Q: What does the study of adsorption in HSE06 (starting from r2SCAN's structures) give for the (0001) surface plane of Sc$_{3}$Hf$_{6}$Ti$_{3}$AsTe$_{23}$ [P31m, #157]?
A: The COOH adsorption energy (HSE06) is -0.64 eV, the HCOO adsorption energy (HSE06) is -0.42 eV and the HSE06 adsorption energy difference (COOH minus HCOO) is -0.21 eV.

Q: What does the study of adsorption in HSE06 (starting from r2SCAN's structures) give for the (101) surface plane of NiP$_{2}$ [Pnnm, #58] (slab: large)?
A: The COOH adsorption energy (HSE06) is -0.43 eV, the HCOO adsorption energy (HSE06) is -0.63 eV and the HSE06 adsorption energy difference (COOH minus HCOO) is 0.20 eV.

Task: estimate the the study of adsorption in HSE06 (starting from r2SCAN's structures) result for the (001) surface of BiCuS [P1] (remark: on one of two sides that nearly tie).
Answer: COOH adsorption energy (HSE06) 0.38 eV and HSE06 adsorption energy difference (COOH minus HCOO) 1.050 eV

Task: estimate the the study of adsorption in HSE06 (starting from r2SCAN+rVV10's structures) result for the (0001) surface of CuGeAsTe [P-3m1].
Answer: COOH adsorption energy (HSE06) -0.23 eV, HCOO adsorption energy (HSE06) 0.14 eV and HSE06 adsorption energy difference (COOH minus HCOO) -0.37 eV

Task: estimate the the study of adsorption in HSE06 (starting from r2SCAN's structures) result for the (001) surface of CoSnTe [Pbca] (remark: at this coverage).
Answer: COOH adsorption energy (HSE06) -3.83 eV